Within r2SCAN+SOC, Sr2ScAlS5 [Cmc2_1] is found to have a valence-band spin splitting Δ_v of 0.00 meV and a SOC-induced conduction-band spin splitting of 0.00 meV.

Within r2SCAN+SOC, K2(HF)4(HF2)F [P2_1/c] is found to have a valence-band spin splitting Δ_v of 0.00 meV, a valence-band linear Rashba/Dresselhaus spin-splitting coefficient of 0.00 eV Å, a SOC-induced conduction-band spin splitting of 0.00 meV and a spin-splitting parameter α of the conduction band of 0.00 eV Å.

C5H4N4S [Ibam] was studied in r2SCAN+SOC, where its valence-band spin splitting Δ_v equals 0.00 meV, its valence-band linear Rashba/Dresselhaus spin-splitting coefficient equals 0.00 eV Å, its SOC-induced conduction-band spin splitting equals 0.00 meV and its spin-splitting parameter α of the conduction band equals 0.00 eV Å.

C7H6Cu2I2N2 [P21/c] was studied in r2SCAN+SOC, where its valence-band spin splitting Δ_v equals 0.00 meV, its valence-band linear Rashba/Dresselhaus spin-splitting coefficient equals 0.00 eV Å, its SOC-induced conduction-band spin splitting equals 0.00 meV and its spin-splitting parameter α of the conduction band equals 0.00 eV Å.

Within r2SCAN+SOC, ordered Ba0.5Sr0.5SeO4 [R-3] is found to have a valence-band spin splitting Δ_v of 0.00 meV, a valence-band linear Rashba/Dresselhaus spin-splitting coefficient of 0.00 eV Å, a SOC-induced conduction-band spin splitting of 0.00 meV and a spin-splitting parameter α of the conduction band of 0.00 eV Å.

CeGaSbO6 [P-31c] was studied in r2SCAN+SOC, where its valence-band spin splitting Δ_v equals 0.00 meV, its valence-band linear Rashba/Dresselhaus spin-splitting coefficient equals 0.00 eV Å, its SOC-induced conduction-band spin splitting equals 0.00 meV and its spin-splitting parameter α of the conduction band equals 0.00 eV Å.

Within r2SCAN+SOC, CsRbPdS2 [Imm2] is found to have a valence-band spin splitting Δ_v of 0.00 meV, a valence-band linear Rashba/Dresselhaus spin-splitting coefficient of 0.06 eV Å and a SOC-induced conduction-band spin splitting of 8 meV.

Ba2AlSbTe5 [Cmc2_1] was studied in r2SCAN+SOC, where its valence-band spin splitting Δ_v equals 35 meV, its SOC-induced conduction-band spin splitting equals 6 meV and its spin-splitting parameter α of the conduction band equals 0.41 eV Å.

LaAgZnF6 [P42nm] was studied in r2SCAN+SOC, where its valence-band spin splitting Δ_v equals 2 meV and its SOC-induced conduction-band spin splitting equals 0.00 meV.

ordered K1.5Li0.5MgCl4 [P-3m1] was studied in r2SCAN+SOC, where its valence-band spin splitting Δ_v equals 0.00 meV, its valence-band linear Rashba/Dresselhaus spin-splitting coefficient equals 0.00 eV Å, its SOC-induced conduction-band spin splitting equals 0.00 meV and its spin-splitting parameter α of the conduction band equals 0.00 eV Å.

Rb2ZnH4 [Pnma] was studied in r2SCAN+SOC, where its valence-band spin splitting Δ_v equals 0.00 meV, its valence-band linear Rashba/Dresselhaus spin-splitting coefficient equals 0.00 eV Å, its SOC-induced conduction-band spin splitting equals 0.00 meV and its spin-splitting parameter α of the conduction band equals 0.00 eV Å.

C24H16F4N2O4 [P-1] was studied in r2SCAN+SOC, where its valence-band spin splitting Δ_v equals 0.00 meV, its valence-band linear Rashba/Dresselhaus spin-splitting coefficient equals 0.00 eV Å, its SOC-induced conduction-band spin splitting equals 0.00 meV and its spin-splitting parameter α of the conduction band equals 0.00 eV Å.

Within r2SCAN+SOC, Sr5CaBr12 [C2/m] is found to have a valence-band spin splitting Δ_v of 0.00 meV, a valence-band linear Rashba/Dresselhaus spin-splitting coefficient of 0.00 eV Å, a SOC-induced conduction-band spin splitting of 0.00 meV and a spin-splitting parameter α of the conduction band of 0.00 eV Å.

LiAg2RhBr6 [R3] was studied in r2SCAN+SOC, where its valence-band spin splitting Δ_v equals 7 meV, its valence-band linear Rashba/Dresselhaus spin-splitting coefficient equals 0.12 eV Å and its SOC-induced conduction-band spin splitting equals 20 meV.

Co2Sn3S3 [R-3] was studied in r2SCAN+SOC, where its valence-band spin splitting Δ_v equals 0.00 meV, its valence-band linear Rashba/Dresselhaus spin-splitting coefficient equals 0.00 eV Å, its SOC-induced conduction-band spin splitting equals 0.00 meV and its spin-splitting parameter α of the conduction band equals 0.00 eV Å.

Within r2SCAN+SOC, SrCuScTe2S [Cmcm] is found to have a valence-band spin splitting Δ_v of 0.00 meV, a valence-band linear Rashba/Dresselhaus spin-splitting coefficient of 0.00 eV Å, a SOC-induced conduction-band spin splitting of 0.00 meV and a spin-splitting parameter α of the conduction band of 0.00 eV Å.